{"formula": "rhombohedral AlLaO₃", "sg": "R3̄c", "case": "As interstitial", "xc": "HSE06", "remark": "the guest may have taken a host atom's site", "minimum As–O interatomic distance in charge state +5 [angstrom]": 1.74, "minimum As–Al interatomic distance in charge state -3 [angstrom]": 2.22}
{"formula": "B-Nb₂O₅", "case": "As on the Nb site", "xc": "HSE06", "minimum As–O interatomic distance in charge state +2 [angstrom]": 1.66, "off-center displacement of As (charge state +2) [angstrom]": 0.83}
{"formula": "O₄SnZn₂", "sg": "P4₁22", "case": "As on the Zn site, on the 4a site with 6 O neighbours at a mean 2.13 Å", "xc": "r2SCAN", "minimum As–O interatomic distance in charge state +3 [angstrom]": 1.83, "off-center displacement of As (charge state +3) [angstrom]": 0.09, "minimum As–O interatomic distance in charge state +1 [angstrom]": 1.94, "off-center displacement of As (charge state +1) [angstrom]": 0.04}